First-principles data

At the r²SCAN level, La4RhPt3 (Pmm2) shows a bulk modulus of 88 GPa.
According to r²SCAN, MnRhS4 (P21/c) has a bulk modulus of 162 GPa.